First-principles data

CaCuF6 (C2/m) was studied in r²SCAN shifted to the HSE06 gap, where its n$_∞$ equals 2.02, its clamped-ion dielectric permittivity ε(∞) equals 4.06, its refractive index at 589 nm equals 2.32, its Δn(λ → ∞) equals 0.289, its optical birefringence at 589 nm equals 0.426 and its optical absorption edge at 1 μm⁻¹ (direct transitions only) equals 2.00 eV.